beta-silicon nitride, O<sub>N</sub>–V<sub>N</sub> pair, charge +1, spin 1/2, on the N site with 3 Si at a mean 1.73 Å and the N site with 3 Si at a mean 1.74 Å, about Cs symmetry, nucleus: Si with 2 N at 1.76 Å, with the most spin
functional: DD-PBE0 on HSE06 geometries
remark: this charge is never the stable one
N↑ − N↓ in the atom's Voronoi cell: 0.231 electrons

4H-silicon carbide, point defect Ru<sub>Si</sub>, 4H phase, 1×10²⁰ cm⁻³ neutral defects on Si h sites
functional: HSE06 (partly with r²SCAN force constants) + T-matrix and Boltzmann transport
remark: the same calculation in r2SCAN missed its lab check; from a small supercell, whose images affect the defect strongly
mean inverse phonon lifetime at 2 THz from the defect mass difference alone: 0.59 ns⁻¹
mean inverse phonon lifetime at 3 THz from the defect mass difference alone: 4.2 ns⁻¹
mean inverse phonon lifetime at 4 THz from the defect mass difference alone: 24 ns⁻¹
mean inverse phonon lifetime at 6 THz from the defect mass difference alone: 350 ns⁻¹
mean inverse phonon lifetime at 8 THz from the defect mass difference alone: 89 ns⁻¹
mean inverse phonon lifetime at 12 THz from the defect mass difference alone: 63 ns⁻¹

amorphous SiO<sub>2</sub> with 4.1 OH/nm², 2,2,6,6-tetramethyl-3,5-heptanedione (enol) adsorbed, A = 1.45 nm² per cell
functional: rev-vdW-DF2//r²SCAN+rVV10
remark: not checked against measurements; one patch of a glass that a learned potential made; the slab has a lower form
molecular ΔE<sub>ads</sub> (negative for binding): -1.15 eV

an O vacancy with 2 N in place of 2 O beside it near the interface of amorphous SiO2 on amorphous InGaZnO4 (model 2), 1.3 Å into the amorphous InGaZnO4 from interface 2
functional: HSE
remark: one site in one model
total spin magnetic moment (q = 0): 0.00 μB